crystal & space group & theory & remark & mixing energy relative to BeTi and RuTi in the Pm-3m structure [meV/atom] \\
\hline
Ti₄RuBe₃ & Im-3m & r2SCAN & doubtful: it includes the strain energy of another functional's geometry & 42.22 \\